DFT results

| Formula | System | Functional | Remark | Free-surface segregation energy from a substitutional site in bulk Rh (negative if bound) (solute at its most stable site on either fracture surface) [eV] |
|---|---|---|---|---|
| Mn segregated at the Σ5 (310)[001] symmetric tilt grain boundary in fcc Rh | one solute atom per 0.91 nm² | r2SCAN | not checked against measurements | -0.58 |